compound & case & method & remark & shortest Ru-Ta bond length between adsorbate and surface [angstrom] \\
\hline
tricarbonyl(2,3-dimethylbutadiene)ruthenium adsorbed on bare θ-TaN(0001), ending in Ta & coverage 1.12 per nm², intact & rev-vdW-DF2 & the surface is metastable, as it has a lower form & 2.81 \\